1. stishovite (SiO2) (space group P42/mnm), (001) surface, 6.7 Å film: PBEsol EA 4.54 eV; vs experimental value: SiO2 (amorphous): electron affinity = 0.9 eV (298 K)
2. InGa2P2As, (100) film, about 8 Å thick (on the ordered crystal's own axes), with Sb for the outermost As: PBE+D3 EA 3.81 eV
3. InTe, sheet: HSE03 EA 3.78 eV
4. ordered Bi2S1.5Se1.5 (space group C2/m, No. 12), 2D form, layer count 1: PBE+D3 EA 5.14 eV
5. (0 1 0) ordered In0.2Ga0.4Al0.4As surface (space group Cm, No. 8), 6.2 Å thick film: PBE0@PBE EA 4.20 eV
6. (1 1 1) vacancy-ordered double perovskite cesium tellurium iodide surface, 6.7 Å thick film: PBE EA 4.09 eV
7. Sb2SSeTe (space group Pm, No. 6), 2D form, 3 ML: PBEsol+D3(BJ) (remark: doubtful) EA 4.44 eV
8. (11-20) ordered Cd0.5Zn0.5Te surface (space group P3m1, No. 156), 6.8 Å thick film: PBE EA 3.57 eV